{"compound": "beta-N2SZr2", "system": "chlorine at the sulfur position, 1 in every 6 substituted", "method": "MACE-MPA-0+D3(BJ) (machine-learned potential)", "substitutional energy [eV]": 0.34}
{"compound": "InGaPAs", "space_group": "R3m", "system": "neutral Ga vacancy, 28-atom cell, from the pure elements", "method": "WC", "remark": "doubtful: it includes the strain energy of another functional's geometry", "energy of formation [eV]": 3.86}